Calculated properties

With HISS, we obtain for H_i near the a-HfO2/1L-MoS2 interface (0.4 Å into the monolayer MoS2 from interface 2, bonded to 1 O at charge +1, bonded to 1 S at charge -1) (remark: one site in one model; shallow levels aren't counted) a lowest-energy charge state throughout the monolayer MoS2 gap of 1 e.